DFT results

crystal; space group; system; method; remark; result; measured
In2TeSe; -; two-dimensional crystal; DFT (r2SCAN); doubtful; electron affinity 4.1 eV; -
CsGaS2-mC16; C2/c; (001) surface, 11.0 Å film; DFT (PBE); -; electron affinity 2.6 eV; -
AuPd; #166; +0.8% biaxial epitaxial strain on (0001), i.e. {111} referred to the cubic parent cell; DFT (PBEsol); -; density of states within about 0.4 eV of the Fermi level 0.666 states/eV per atom; -
w-AlN; -; (11-20) surface, 7.8 Å thin film; DFT (PBEsol); -; ionization energy 5.7 eV; AlN (P63mc): ionisation energy = 9.5 eV (air-exposed epitaxial film, unchanged after sputter and anneal, synchrotron ARUPS)
CuCo; #187; (11-20) surface, 7.4 Å thin film; DFT (PBE); -; magnetic moment 0.8 μB per atom; -
NdKTe2; #166; -; DFT (PBEsol); -; "density of states within about 0.2 eV of the Fermi level 1.665 states/eV per atom; mean Fermi velocity 0.542 10⁵ m/s; spin polarisation near the Fermi level 99.71 %; largest spin moment on one atom 2.984 μB"; -
Zr2CN; #129; neutral nitrogen vacancy defect (Vac_{N}), 32 atoms per supercell; DFT (PBEsol); -; density of states within about 0.4 eV of the Fermi level 0.234 states/eV per atom; -
SnRb2F6; #164; barium-for-rubidium substitution (Ba_{Rb}), 1/6 substitution; PBE+D3(BJ); -; "calculated widest gap near the Fermi level 5.013 eV; calculated gap between filled and empty levels 0.000 eV"; -
Zn6SSe4Te; P3m1; neutral Se vacancy (site 3 of 4), 36-atom cell, from the pure elements; DFT (PBEsol); -; formation energy 3.6 eV; -
Ag3LiCl4; #12; -; DFT (PBE); -; "shear modulus (Hill average) 7.08 GPa; Young's modulus (Hill average) 19.99 GPa"; -
SnPbO2; #99; two-dimensional crystal, layer number N = 1; DFT (LDA); -; electron effective mass 0.48 electron masses; -
Mo3ReTe8; Pmm2; neutral Te vacancy (site 4 of 4), 24-atom cell; rVV10; -; density of states within about 0.4 eV of the Fermi level 0.414 states/eV per atom; -